| crystal | symmetry | method | bulk modulus B [GPa] |
|---|---|---|---|
| PbSnLa2O2 | No. 99 | PBEsol | 64 |
| InAg6Ba2 | No. 164 | MACE-MPA-0 (machine-learned potential) | 37 |
| Rb2MgCl2Br2 | I4/mmm | PET-MAD-S 1.6 (machine-learned potential) | 21 |
| HfZrO | P3m1 | HSE06 | 183 |